We ran HSE on a H interstitial in zinc blende ZnTe (charge state -1) and found that its shortest H–Zn interatomic distance is 1.73 Å, its 2nd shortest H-Zn interatomic distance around H is 1.74 Å, its hydrogen–zinc separation for the 3rd to 4th closest neighbouring zinc atoms is 2.82 Å, its hydrogen–tellurium distance for the 2 closest tellurium neighbors is 3.14 Å, its hydrogen–tellurium separation for the 3rd to 4th closest neighbouring tellurium atoms is 3.16 Å and its 5th shortest H–Te interatomic distance is 3.16 Å.